Computed values

## Pd₂₀Te₇ [R-3, no. 148], B_Te (12-fold site), substituted fraction x = 1/7
r²SCAN+D3(BJ)-ATM results
density of states within about 0.4 eV of the Fermi energy: 0.450 states/eV per atom

## TlHgInBr₅Cl [P1, no. 1]
LDA results
remark: doubtful: it relaxed to a cell whose proportions differ from the given one's by over 8%
directionally averaged hole effective mass (harmonic mean): 1.031 m0
alloy formation enthalpy from the P312 parent compounds TlHgInCl₆ and TlHgInBr₆: -3.090 meV/atom

## Hf3Ge2 [P4/mbm], Cd substituting for Ge, 1 in 12
SOGGA11 results
remark: doubtful: it includes the strain energy of another functional's geometry
ΔE_sub: 2.65 eV

## NbSiC₂ [Pmn2₁, no. 31]
PBEsol results
formation energy per atom: 0.12 eV per atom

## B₂NP [P-4m2, no. 115], (100)-oriented surface, t_film = 10.1 Å
HISS results
IP: 5.71 eV

## Pb3Cd5S6Te2 [Cm], As substituting for S (site 2 of 6), 1 in 12
r2SCAN results
cell length a: 29.51 Å
b lattice parameter: 4.320 Å
unit-cell parameter c: 7.281 Å
average distance from the dopant site to its 4 nearest neighbors: 2.638 Å
atomic volume change ΔΩ/Ω0: 0.100 %

## CoNiCu2 [R3m], (11-20) surface, 7.4 Å film
HSE06 results
remark: doubtful
vacuum work function: 4.23 eV

## tetragonal scheelite BiVO₄, Ni_V, substituted fraction x = 1/4
r2SCAN results
ΔE_sub: 9.08 eV

## La₂PTe [R-3m, no. 166], I_Te, substituted fraction x = 1/7
HSE12 results
density of states within about 0.4 eV of the Fermi energy: 0.327 states/eV per atom

## InCu₅Ga₂ [I4/mmm, no. 139]
HSE06 results
calculated band-gap energy: 0.00 eV

## In4GaAs4Sb [Cm], (010) surface, 6.5 Å film
PBEsol results
CBM depth below vacuum: 4.60 eV

## RbLiSiF6 [P312], neutral F interstitial, 27-atom cell, from the pure elements
r²SCAN+D4 results
formation enthalpy: 0.59 eV